According to DFT-PBEsol, BaSe2S (P-42_1m, tetragonal) (remark: without LO-TO splitting) has an ω_max(Γ) of 352 cm^-1.
At the SevenNet-l3i5 (machine-learned potential) level, Y4PdCu2Zn (R-3m) (remark: without LO-TO splitting) shows an ω_max(Γ) of 160 cm^-1.
At the BLYP level, LaNiBi (F-43m) (remark: without LO-TO splitting) shows an ω_max(Γ) of 120 cm^-1.
At the DFT-PBEsol level, Ti5Co6Zn (Immm, orthorhombic) (remark: without LO-TO splitting) shows an ω_max(Γ) of 327 cm^-1.